Simulation summary

DFT-r2SCAN predicts that a Zn atom (bonded to 4 O; 3.60 Å from the defect) at an O vacancy holding two H (charge +2; as one H on metal and a hydroxyl; the missing O was bonded to 2 In and 2 Zn; nearest metals In at 1.9 Å, In at 2.1 Å, Zn at 2.4 Å, Zn at 3.1 Å and Ga at 3.6 Å) in low-density a-InGaZnO4 (ρ = 5.53 g/cm³) (remark: not checked against measurements; a learned potential made the glass; without the cell's charged background, about 0.2 eV higher per unit of positive charge; with the core hole its sign may differ) has a Zn 1s XPS binding energy shift (initial-state approximation) referenced to the mean of all Zn sites in the defect-free film of 0.58 eV and an initial-state Zn 1s core-level shift (CLS) from the same atom's binding energy in the pristine structure of 0.22 eV. PBE0-D3(BJ) on r2SCAN+rVV10 geometries predicts that the reaction B-O + H2 → B-H + H-O of one molecule with one B-O bond in Si28B6P4O75 model of BPSG with three B and two P for every 14 Si (one representative bond, r = 1.35 Å, attacked atom B (neighbors O ×3), leaving atom O (neighbors B ×1, Si ×1, bond angle 149°)) (remark: not checked against measurements; the glass is a bond-switching model) has an energy of the molecular precursor state relative to the gas-phase molecule plus the empty glass of -0.11 eV. RPBE//rev-vdW-DF2 predicts that CCHCHCHC* + O* -> CCHCHCC* + OH* on Ru (10-15) has an ETS − EIS, with the reactants adsorbed separately as the initial state of 1.85 eV. BEEF-vdW on rescaled rev-vdW-DF2 geometries predicts that the Ge_Ni defect at a site 1.7 Å under the (100) surface of ferromagnetically ordered Ni (remark: the same calculation in rev-vdW-DF2 missed its lab check on pure metals) has a substitution energy of Ge for Ni relative to solid Ge and ferromagnetic bulk Ni of -0.74 eV and a segregation energy E_seg with respect to the same type of site at a depth of 5.2 Å (negative if this site is favoured) of 0.08 eV. DFT-r2SCAN gives vacancy-compensated Gd-doped Pca2₁ Hf0.5Zr0.5O2, Gd on 6.25% of cation sites and vacancies on 1.56% of O sites (film orientation (111), biaxial strain +1%, one Hf15Zr15Gd2O63 SQS, switching path: uniform, via tetragonal) (remark: the same calculation in r2SCAN+rVV10 missed its lab check; the tetragonal structure is distorted; real films switch at far lower fields) a homogeneous-switching coercive field from the path's steepest slope, forward of 14.2 MV/cm and a backward intrinsic coercive field (maximum-slope estimate from the switching path) of 9.8 MV/cm. ωB97M-V/SMD//B3LYP-D4 gives the two-HF pathway for Ti–O cleavage in the Ti(OH)3-OTi(OH)3 model of TiO2 in aqueous solution (extra explicit H2O: 3, etchant: 1 mol/L, preassociated, pathway: metal binds incoming ligand first) (remark: this method missed its lab check; the change with temperature is unreliable; the metal has fewer neighbors than in many solids, so may react far more easily than its film; the metal may hold too few waters; ωB97M-V's barriers on metals are below measured ones; forms with a further bridge, which can be much lower, were left out) a Gibbs free energy barrier at 80 °C (largest rise from the reactants or any preceding minimum) of 37.7 kJ/mol and a log10(k_Eyring/s⁻¹) per bond at 80 °C with 1 mol/L pre-associated etchant of 7.3. RPBE//r2SCAN+rVV10 gives the etch step *ReF4 + *F → ReF5(g) (the Re is an adatom, and takes F from the terrace) on Re(0001) with 1.0×10¹⁴ cm⁻² F adsorbed on the terrace (cell area 1.05 nm²) (remark: not checked against measurements; a higher saddle may lie on the way; the open-shell product is less sure) an overall energy barrier, desorption included (largest energy rise from any state to any later state) of 2.26 eV. DFT-r2SCAN gives the asymmetric 48.6° grain boundary (2 -5 0)/(-14 -1 8) (Σ87) in CsCl-type RuAl a largest void radius, taken to atomic centers with no atomic radius subtracted of 2.16 angstrom. optB88-vdW//r2SCAN+rVV10 predicts that bis(2,4-dimethylpentadienyl)ruthenium adsorbed on methyl-terminated amorphous SiO2 with residual OH (2.8 Si-CH3 and 1.4 OH per nm²), a model of SiOCH (supercell area of 1.45 nm²) (remark: not checked against measurements; one patch of a glass that a learned potential made; the slab may have a lower form) has an energy change on adsorption of the intact molecule (negative if bound) of -1.15 eV. HSE06 (partly with r2SCAN force constants) + T-matrix and Boltzmann transport predicts that a Sb-for-As substitution in B3 AlAs (neutral charge state, defect density 1×10²⁰ cm⁻³) (remark: the same calculation in r2SCAN missed its lab check) has a phonon thermal conductivity at 300 K with the defect's mass mismatch but unchanged force constants of 60.1 W/(m K) and a κ_lat at 300 K with the defect modeled as a pure force-constant perturbation of 83.2 W/(m K). r2SCAN+rVV10 predicts that a surface Rh atom (bonded to H and 9 Rh; level with the adsorbate-free surface's top heavy atom; one of 4 alike) beside reacted H2Se (split into Se (on Rh) and 2 × H (on Rh)) on clean (111) surface of rhodium (surface coverage 1.01 nm⁻²) (remark: other products may be lower) has a Rh–H bond length of 1.84 angstrom, a lower end of the Rh–Rh bond-length range of 2.63 angstrom and a d_max(Rh–Rh) of 2.74 angstrom. DD-PBE0 predicts that F on O's site in amorphous In-Zn oxide (In:Zn = 1:1) (at an O site originally bonded to Zn at 1.97 Å, Zn at 1.98 Å, Zn at 2.02 Å, In at 2.21 Å, Fermi level at the conduction band minimum, against ½F2 and ½O2) (remark: a learned potential made the glass; not checked against measurements; one site in one model) has an E_form, charge state +1 of -1.29 eV. B2GP-PLYP-D3(BJ)//ωB97X-D3(BJ) predicts that the gas-phase dissociative electron attachment e⁻ + AcOEt → CH3C(O)OCH2⁻ + CH3 (parent molecule: ethyl acetate) (remark: not checked against measurements) has a thermochemical threshold at 0 K of 3.25 eV. DFT-PBEsol gives Lu2Ni2In (Cmmm) (r²SCAN geometry, c < a < b setting) a ρλ along the a axis at constant λ of 9.76 ×10⁻¹⁶ Ω m², a resistivity–mean free path product for transport along b, constant-λ approximation of 27.4 ×10⁻¹⁶ Ω m², a c-axis ρ₀λ figure of merit in the constant-mean-free-path approximation of 11.5 ×10⁻¹⁶ Ω m² and a resistivity times electron mean free path (same λ for all states, from the directional mean of the conductivity) of 13.3 ×10⁻¹⁶ Ω m². DFT-r2SCAN gives a Rh-for-Hf substitution in monoclinic HfO2 (total spin moment of 1 μB in the -2 charge state and 0 μB in the -3 charge state, with a metastable structure in the -3 charge state) (remark: a lower electronic state was found; one vibration describes it poorly; such values missed their lab check) a HR factor, q = -2, starting at the q = -3 geometry of 86, a 1D effective phonon energy ħΩ, charge -2, -2/-3 CCD of 19 meV, a HR factor, q = -3, starting at the q = -2 geometry of 55 and a 1D effective phonon energy ħΩ, charge -3, -2/-3 CCD of 26 meV. rev-vdW-DF2//r2SCAN+rVV10 gives AlMe3 adsorbed on amorphous Al2O3 with 7.2 OH per nm² (coverage 0.90 per nm², intact) (remark: not checked against measurements; one small patch, and a learned potential made the glass; the surface is metastable, as it has a lower form; at best metastable, as a reacted form is lower in r2SCAN+rVV10; a bond of the surface opens) an energy of adsorption from one-half of an isolated hexamethyldialuminum molecule of -1.16 eV. DFT-HSE06 gives an As-for-Zn substitution in wurtzite ZnO (charge +2, spin 1/2, about C3v symmetry, nucleus: Zn with 4 O at 1.93 to 2.09 Å, 3.33 Å from the atom with the most spin, mean of 6 alike) (remark: this charge is never the stable one; the isotropic part lacks core polarization) a ⁶⁷Zn HFC tensor eigenvalue of least magnitude of 5.71 MHz, a ⁶⁷Zn HFC tensor eigenvalue of intermediate magnitude of 6.04 MHz and a largest-magnitude principal value of the ⁶⁷Zn hyperfine tensor of 7.81 MHz. r2SCAN + Boltzmann transport with a constant mean free path predicts that Cu3AsSe4 (I-42m) (r2SCAN structure) (remark: not checked against measurements) has a transverse orbital magnetoresistance ratio averaged over three axes for field times mean free path of 100 T nm of 2.2 %, a transverse orbital magnetoresistance ratio averaged over three axes for field times mean free path of 1000 T nm of 73 %, an ordinary (orbital) longitudinal magnetoresistance averaged over three axes at a field–mean-free-path product of 100 T nm of 1.9 % and an ordinary (orbital) longitudinal magnetoresistance averaged over three axes at a field–mean-free-path product of 1000 T nm of 31 %. r2SCAN+rVV10 gives the reaction HfCp(NMe2)3 → C11H22HfN3* + H* (by C-H scission; HfCp(NMe2)3 = (cyclopentadienyl)tris(dimethylamido)hafnium) at a full inhibitor layer of N,N-dimethylaniline (bound by PhNMe2 → C8H10N* + ½ H2; 2.0 per nm²), less one molecule per cell, on bare tungsten(110) (supercell area of 1.48 nm²) (remark: not checked against measurements) a transition-state energy relative to the separated reactants of -1.53 eV, an energy barrier with respect to the adsorbed state of 0.62 eV, a ΔE‡ shift of the TS level by the inhibitor (inhibited − uninhibited, best site on each) of 1.68 eV and a reaction energy from the separated reactants to the adsorbed products of -2.73 eV. DFT-r2SCAN gives an O atom (bonded to 2 In and 1 Zn; 3.02 Å from the defect) at an O vacancy holding two H (charge 0; as two H on metals; the missing O was bonded to 2 In and 1 Ga; nearest metals Ga at 1.8 Å, In at 2.1 Å, In at 2.4 Å, Ga at 3.4 Å and Zn at 3.5 Å) in amorphous indium gallium zinc oxide with an atomic ratio of In:Ga:Zn = 3:1:2 (remark: such values missed their lab check; a learned potential made the glass) a ¹⁷O QCC (C_Q) of 5.26 MHz and an EFG asymmetry parameter η of 0.33. r2SCAN-D4//ωB97X-D3(BJ) gives the gas-phase dissociative electron attachment e⁻ + Zr(OiPr)2 → Zr(OiPr)⁻ + OiPr (remark: not checked against measurements; a ground state's spin is unsure) a thermochemical threshold at 0 K of 4.44 eV. DFT-HSE06 predicts that V_O near the a-Al2O3/a-InGaZn4O7 interface (z = 4.1 Å into a-Al2O3 (z = 0 at interface 1), bonding neighbors: 3 Al) (remark: one site in one model; the defect moves or rebonds away from this site) has a total spin magnetic moment (q = +2) of 0.00 μB and a shortest Al-Al distance across the vacancy in charge state +2 of 2.67 angstrom. transition-state theory on ωB97M-V//r2SCAN+rVV10 gives PCl3 adsorbed on H-passivated Ge(100)-2×1 with each dimer atom bonded to one H (supercell area of 1.28 nm²) (remark: not checked against measurements) a decadic logarithm of the molecular desorption rate constant in s⁻¹ at 150 °C of 12.4. transition-state theory on RPBE with rev-vdW-DF2's prefactor gives a single Cu adatom on clean RuO2(110) (remark: the same calculation in r2SCAN+rVV10 missed its lab check on barriers; the slab's magnetism may be an artefact) a single-path hopping rate in the most favorable direction at 25 °C of 5.9e+08 s⁻¹, a single-path hopping rate in the most favorable direction at 100 °C of 3.2e+09 s⁻¹, a single-path hopping rate in the most favorable direction at 250 °C of 2.2e+10 s⁻¹ and a single-path hopping rate in the most favorable direction at 400 °C of 6.5e+10 s⁻¹.